Rh (space group Fm-3m), K on Rh's site
functional: r2SCAN
q_Bader(K): 0.54 e
atomic magnetic moment of potassium: 0 μB
defect relaxation volume: 9.1 Å3
minimum K-Rh distance: 2.77 Å